DFT results

At the rVV10 level, Ru incorporated on the Nb sublattice (site 2 of 2) in NbSe2 (space group No. 194) (1/16 substitution) shows a density of states N(E) averaged over approximately EF ± 0.4 eV of 0.538 states/eV per atom.
According to r2SCAN+SOC, Ge substituting for Si (site 5 of 5) in TaW4Si10 (space group I4/mmm) (10% Ge) has a density of states N(E) averaged over approximately EF ± 0.4 eV of 0.164 states/eV per atom.
According to MS-PBEl, Pt5ZnAl2 (space group No. 65) has a density of states N(E) averaged over approximately EF ± 0.4 eV of 0.206 states/eV per atom.
According to rVV10, Cl incorporated on the S sublattice (site 5 of 5) in ordered SnS1.25Se0.25Te0.5 (space group No. 6) (1/10 substitution) has a density of states N(E) averaged over approximately EF ± 0.4 eV of 0.357 states/eV per atom.
According to r2SCAN+SOC, Ca3Au4Zn2In2 (space group No. 164) has a density of states N(E) averaged over approximately EF ± 0.4 eV of 0.465 states/eV per atom.
According to PBEsol, the neutral O interstitial in TiW2MoAl12 (space group No. 25) (32-site supercell) has a density of states N(E) averaged over approximately EF ± 0.4 eV of 0.350 states/eV per atom.
At the r2SCAN+D3(BJ)-ATM level, Te incorporated on the Se sublattice (next to 1 Nb and 2 Zr) in a sheet of Zr2NbSe6 (1/18 substitution) shows a density of states N(E) averaged over approximately EF ± 0.4 eV of 0.426 states/eV per atom.
According to HSE06, Mg3Ga (space group No. 59) (remark: doubtful) has a density of states N(E) averaged over approximately EF ± 0.4 eV of 0.341 states/eV per atom.